Computed values

Task: estimate the r²SCAN on HSE06 geometries result for Sr on Hf's site next to Ti on Hf's site in HfZrO4 in Pc (polar orthorhombic phase, Hf and Zr in alternate (001) planes, charge -1, spin 1/2, about C1 symmetry, nucleus: O with 1 O at 2.07 Å, 1 Hf at 2.08 Å, 1 Zr at 2.10 Å and 1 Sr at 2.33 Å, with the most spin) (remark: this charge is never the stable one).
Answer: ¹⁷O quadrupole coupling constant -8.94 MHz and N↑ − N↓ in the atom's Voronoi cell 0.555 electrons